Simulation summary

## amorphous SiO2 with 4.1 OH/nm², reaction [CH2O3S]H* + RuO4 → [CH2O3S]ORuO2(OH)* at a full inhibitor layer of methanesulfonic acid (bound by MeSO3H + OH* → CH3SO3* + H2O; 3.4 per nm²), 1.45 nm² cell, gas at 10 Pa
transition-state theory on r2SCAN+rVV10 results
remark: not checked against measurements; an unconfirmed saddle; one patch of a glass that a learned potential made; the slab has a lower form; with estimated vibrations
Arrhenius activation energy of the reaction from the adsorbed state (250 °C): 1.33 eV
log10 of the prefactor of the reaction from the adsorbed state in s⁻¹ (250 °C): 11.5
log10 of the rate constant of the reaction from the adsorbed state in s⁻¹ (250 °C): -1.4
log10 of the reverse rate constant in s⁻¹ (250 °C): -6.9
log10 of the reaction probability per collision (250 °C): -12.5

## gas-phase ion-pair formation e⁻ + MnMe2 → MnMe⁺ + CH3⁻ + e⁻
B2GP-PLYP-D3(BJ)//ωB97X-D3(BJ) results
remark: not checked against measurements
thermochemical threshold energy at 0 K: 9.33 eV

## HI adsorbed on Rh(111) with an I precoverage of 6.0 nm⁻², 1.01 nm² cell
optB88-vdW//rev-vdW-DF2 results
remark: the same calculation in rev-vdW-DF2 missed its lab check on clean surfaces
adsorption energy (negative if bound): -0.58 eV

## β-molybdenum diboride (space group R-3m)
RPBE//rev-vdW-DF2 results
remark: not checked against measurements
harmonic free energy of formation at 200 °C: -0.445 eV/atom
harmonic free energy of formation at 300 °C: -0.445 eV/atom
harmonic free energy of formation at 400 °C: -0.445 eV/atom

## clean Si(001)-2x1, reaction Ga (adatom) + Si (top layer) → Ga (top layer) + Si (adatom) (incorporation of an adatom), 2.36 nm² cell
RPBE//r2SCAN+rVV10 results
remark: not checked against measurements
incorporation energy (negative if favourable): 0.30 eV

## gas-phase dissociation Al(MeCp)Me2 → Al(MeCp)Me + CH3
ωB97M-V//ωB97X-D3(BJ) results
remark: not checked against measurements
bond dissociation energy at 0 K: 3.40 eV

## missing O atom near the interface of amorphous HfO2 with amorphous InGa3Zn2O8, 2.0 Å into the amorphous HfO2 from interface 1, total charge +1, reaction: H in the O vacancy → the vacancy + H on a nearby anion
r²SCAN results
remark: one path at one site in one model; may include a change elsewhere in the stack; the products have a lower arrangement; not checked against measurements
reverse barrier: 0.19 eV
reaction energy (final less initial state): 1.41 eV

## gaseous MoCpMe2⁺, triplet, cation of: (cyclopentadienyl)dimethylmolybdenum
PBE0-D3(BJ)//ωB97X-D3(BJ) results
remark: a ground state's spin is unsure
electronic energy of the singlet relative to the triplet: 0.27 eV

## the gas-phase dissociative electron attachment e⁻ + YCl2Br → YCl2 + Br⁻
PBE0-D3(BJ)//ωB97X-D3(BJ) results
remark: not checked against measurements
thermochemical threshold energy at 0 K: 1.34 eV

## an isolated pair of neutral Cl and Sc atoms, lowest electronic state found, head-on collision, by centre-of-mass energy
scalar-relativistic r2SCAN results
remark: not checked against measurements
distance of closest approach (at 1000 eV): 0.4622 Å
distance of closest approach (at 3000 eV): 0.3011 Å

## reaction TiBr4* + H* → TiBr3* + HBr* on Si/Ti-terminated C54-TiSi2(131) (axes a < b < c)
harmonic transition-state theory on optB88-vdW//rev-vdW-DF2 results
remark: the same calculation in rev-vdW-DF2 missed its lab check on barriers; probably too high; only an estimate, as no saddle converged
log10 of the forward rate constant in s⁻¹ (200 °C, per site at unit coverages): 1.3
log10 of the forward rate constant in s⁻¹ (300 °C, per site at unit coverages): 3.7
log10 of the forward rate constant in s⁻¹ (400 °C, per site at unit coverages): 5.4
log10 of the backward rate constant in s⁻¹ (300 °C, per site at unit coverages): 13.1

## gas-phase dissociative electron attachment e⁻ + BCl(NEtMe) → B(NEtMe) + Cl⁻
ωB97M-V//ωB97X-D3(BJ) results
remark: not checked against measurements
thermochemical threshold energy at 0 K: 0.06 eV

## bare non-crystalline Al2O3, O atom (bonded to 2 H, and to Al of the surface; donating an H bond to O) of intact adsorbed H2O, coverage 0.90 per nm²
r2SCAN+rVV10 results
remark: one small patch, and a learned potential made the glass; at best metastable, as a reacted form is lower
shortest bond length O-H: 0.97 Å
longest bond length O-H: 0.98 Å
bond length O-Al (to the surface): 1.99 Å
hydrogen-bond length from H to its acceptor (donated to O): 2.08 Å
height above the adsorbate-free surface's top heavy atom: -0.5 Å

## junction of two fcc Cu(111) electrodes with 12 Cl atoms per nm² between them, listed from the bottom up, close-packed rows parallel, the two leads aligned
PBEsol results
remark: the same calculation in r2SCAN missed its lab check; an idealized interface; a small or negative work is unsure
work of separation (at the weakest cut): 0.03 J/m²

## NiSi2 (space group Fm-3m), Y on Ni's site
PBEsol results
remark: not checked against measurements
relaxation volume: 20.6 Å³
slope of the formation energy with tensile biaxial strain in the (001) plane: -118 meV/%
slope of the formation energy with tensile strain under uniaxial stress along [100]: -34 meV/%

## gaseous H2O, name: water
binary-encounter-Bethe (BEB) theory on Hartree-Fock orbitals with an ωB97M-V threshold results
remark: not checked against measurements
electron energy at the peak of the ionization cross section: 95 eV

## AlClI2 surface species on an Al3Ta(110) slab with aluminum termination
optB88-vdW//rev-vdW-DF2 results
remark: the same calculation in rev-vdW-DF2 missed its lab check
adsorption energy (negative if bound): -2.53 eV
formation energy (against Al(s), HCl(g), HI(g) and H2(g)): -5.58 eV

## gas-phase reaction [ZnMeF]2 → 2 ZnMeF
a collision-limit estimate on CCSD(T)//PBE0-D3(BJ) results
remark: not checked against measurements
log10 of an upper bound on the high-pressure rate constant in s⁻¹ (200 °C): 2.6
log10 of an upper bound on the high-pressure rate constant in s⁻¹ (300 °C): 5.0
log10 of an upper bound on the high-pressure rate constant in s⁻¹ (400 °C): 6.7

## Ga-Zn-O in the amorphous phase (Ga:Zn at. ratio 1:1), Zn atom (bonded to 4 O; 3.69 Å from the defect) at an O vacancy (charge 0; the missing O was bonded to 2 Ga and 1 Zn; nearest metals Ga at 1.4 Å, Zn at 1.8 Å, Ga at 2.1 Å, Ga at 3.3 Å and Zn at 3.3 Å)
LAK on r2SCAN geometries results
remark: such values missed their lab check; a learned potential made the glass
quadrupole coupling C_Q of ⁶⁷Zn: 23.9 MHz

## the reaction Co(CH3NC(CH3)NCH2)* → Co* + CH3NC(CH3)NCH2* on Co/Si-terminated CoSi(100) precovered with 6.8 SiCl per nm², 1.17 nm² cell
optB88-vdW//rev-vdW-DF2 results
remark: the same calculation in rev-vdW-DF2 missed its lab check on clean surfaces' barriers; the layer rearranges into a higher form than its reference, and a lower one may exist; an adsorbed state may be short-lived; the layer has a lower arrangement that the search missed; the saddle has no imaginary mode on a rigid slab; the layer rearranges into a lower form than its reference
reverse activation barrier from the separately adsorbed products: 0.70 eV

## the aqueous oxidation of the Ge-H bond of Ge(GeH3)2(SiH3)-H (a cluster model of SiGe) by peracetic acid, 3 further explicit waters, etchant at 1 mol/L, one-step oxidation
ωB97M-V/C-PCM//B3LYP-D4 results
remark: this method missed its lab check; probably too high, as this functional overestimates saddles with a long O-O bond
Gibbs energy of the transition state relative to the separated reactants (Ge-O forms, H-O forms, Ge-H breaks and O-O breaks, 25 °C): 140.3 kJ/mol

## clean Mo(110), bis(tert-butylimido)bis(dimethylamido)molybdenum adsorbed on a full inhibitor layer of butanethiol (bound by BuSH → C4H9S* + ½ H2; 5.9 per nm²), 1.54 nm² cell, gas at 10 Pa
transition-state theory on r2SCAN+rVV10 results
remark: not checked against measurements; with estimated vibrations
log10 of the equilibrium fractional coverage by the intact molecule, ignoring reactions (250 °C): -10.2

## Σ11 (110)/(-7 -7 12)[1-10] asymmetric tilt grain boundary in bcc W
PBEsol with spin–orbit coupling + Landauer transport results
remark: the same calculation in r2SCAN missed its lab check
specific resistance: 2.02 fΩ m²
mean electron reflection probability (incident from the (110) grain): 59.8 %
mean electron reflection probability (incident from the (-7 -7 12) grain): 61.7 %
Landauer conductance per area: 0.3009 ×10¹⁵ S/m²

## gaseous MoOCl2⁻, doublet, anion of: dichlorooxomolybdenum
r2SCAN-D4//ωB97X-D3(BJ) results
electronic energy of the quartet relative to the doublet: 0.11 eV

## monoclinic IGZO (space group P2/m), N_O–V_In pair, Ga and Zn ordered in rows, charge +2, C1 symmetry, local vibrational mode: the highest of 3
RPBE at r2SCAN's lattice results
remark: its lab check passed, but had no case like this
harmonic wavenumber: 1215 cm-1

## bare TiN(100), ordered monolayer of the alkyne C6H10 (R-C≡CH → RCC* + ½ H2, R = butyl), 3.2 molecules per nm², 2 per cell
rev-vdW-DF2 results
remark: not checked against measurements
reaction energy per molecule (from the uncoated surface and the gas, negative if favourable): -0.67 eV
reaction energy per area (from the uncoated surface and the gas, negative if favourable): -2.1 eV/nm²
work function of the uncoated surface: 3.19 eV

## S on the Ni site at the (110) twin boundary in MnP-type NiSi, one solute atom per 0.68 nm²
r²SCAN results
remark: not checked against measurements; the fracture surfaces are metastable
Rice-Wang change in the work of separation per solute atom (negative if embrittling) (solute left where the cleavage finds it): -2.18 eV
change in the work of separation per area (solute left where the cleavage finds it): -0.51 J/m²
free-surface segregation energy from a substitutional site in bulk NiSi (negative if bound) (solute left where the cleavage finds it): -2.78 eV

## amorphous In-Ga-Zn-O (In:Ga:Zn = 1:3:2), Zn atom (bonded to 4 O at 1.93 to 1.94 Å), defect-free, quenched sample 5
HSE06 on r2SCAN geometries results
remark: such values missed their lab check; a learned potential made the glass
quadrupole coupling C_Q of ⁶⁷Zn: 12.1 MHz

## Si0.5Ge0.5(100) (2×1) reconstruction with one H on each atom of the dimers, etch step (*Ge)(*GeH)(*Si)SiH + H2O2(g) → (*Ge)(*Si)SiH(OH) + *GeH(OH) (H2O2 breaking the Si-Ge dimer bond), at a site where one Si atom starts bonded to H at 1.49, Si at 2.36, Ge at 2.40, Ge at 2.45 Å, 1.22 nm² cell
HSE06-D3(BJ)//r2SCAN+rVV10 results
remark: not checked against measurements; one random arrangement of the alloy
adsorption energy before reaction (negative if bound): -0.22 eV
reaction energy (from the separated reactants to the product): -4.58 eV

## HfO2(-111) (monoclinic, hydroxylated, 2.3 terminal OH nm⁻² + 2.3 bridging OH nm⁻²), C atom (in C13H17HfO; bonded to 3 C and Hf; one of 2 alike) of the adsorbed product of the step O-H* + Hf(MeCp)2Me(OMe) → O-Hf(MeCp)2(OMe)* + CH4, coverage 0.76 per nm²
r2SCAN on r2SCAN+rVV10 geometries results
remark: the product may have lower forms
Bader charge of C (ground state): -0.13 e
Bader charge of C (with the core hole, counting its charge): -1.27 e
adsorbate's gain of Bader electrons with the core hole (which overstates the charge transfer): 0.15
range of the initial-state C 1s shifts over the like atoms (highest less lowest): 0.07 eV

## cubic In3AlAs4 (space group P-43m), Ta_i center, an ordered alloy
r2SCAN+rVV10 with HSE06 band edges results
remark: a lower state may be missing; a charge may not be stable
zero phonon line (hole capture at charge +2): 0.58 eV
relaxation energy (hole capture at charge +2): 0.32 eV
mean phonon energy (hole capture at charge +2): 17 meV
classical barrier to nonradiative capture (hole capture at charge +2): 0.05 eV

## the reaction ZrCl* + H* → Zr* + HCl* on Si-terminated ZrSi2(021) (axes c < a < b)
harmonic transition-state theory on r2SCAN+rVV10//rev-vdW-DF2 results
remark: the same calculation in rev-vdW-DF2 missed its lab check on barriers; probably too high; no saddle, and the path may rise further
log10 of the forward rate constant in s⁻¹ (200 °C, per site at unit coverages): -17.2
log10 of the forward rate constant in s⁻¹ (300 °C, per site at unit coverages): -11.8
log10 of the forward rate constant in s⁻¹ (400 °C, per site at unit coverages): -7.9